DFT results

Calculations on tetragonal CaPb2Cl6 (space group I4/mmm) with r²SCAN+rVV10 yield a minimum optical vibrational frequency of 31 cm-1 and a maximum phonon frequency ω_max of 251 cm-1.
With r²SCAN+rVV10, we obtain for orthorhombic BiTeBr (space group Pnma) a minimum optical vibrational frequency of 20 cm-1 and an ω_max(Γ) with LO–TO splitting of 155 cm-1.
With r²SCAN+rVV10, we obtain for monoclinic YB3O6 (space group C2/c) a minimum optical vibrational frequency of 108 cm-1, an ω_max(Γ) with LO–TO splitting of 1595 cm-1, a total bandwidth of hyperbolic dispersion of 783 cm-1 and an ω_min of the polar optical modes of 166 cm-1.
Calculations on TlCaBr3 (space group Cmcm) with r²SCAN+rVV10 yield a minimum optical vibrational frequency of 29 cm-1 and a maximum phonon frequency ω_max of 246 cm-1.
Calculations on BaCl2 (space group P-62m) with r²SCAN+rVV10 yield a minimum optical vibrational frequency of 47 cm-1, an ω_max(Γ) with LO–TO splitting of 231 cm-1 and a total bandwidth of hyperbolic dispersion of 73 cm-1.
With r²SCAN, we obtain for orthorhombic LaIr2Ge7 (space group Cmmm) a minimum optical vibrational frequency of 25 cm-1, an ω_max(Γ) without LO-TO splitting of 286 cm-1 and a frequency ω for in-phase motion of lanthanum and its periodic copies of 62 cm-1.
Calculations on monoclinic MgBe2Cl6 (space group C2/m) with r²SCAN+rVV10 yield a minimum optical vibrational frequency of 59 cm-1, an ω_max(Γ) with LO–TO splitting of 629 cm-1, a total bandwidth of hyperbolic dispersion of 231 cm-1 and an ω_min of the polar optical modes of 285 cm-1.
Calculations on monoclinic HfS3 (space group P2_1/m) with r²SCAN+rVV10 yield a minimum optical vibrational frequency of 73 cm-1 and an ω_max(Γ) with LO–TO splitting of 531 cm-1.